DFT results

- periclase (magnesium oxide), P interstitial defect: DD-RSH-CAM (remark: the guest may have taken a host atom's site; this charge state isn't settled) shortest P–Mg separation, defect charge -3 2.28 Å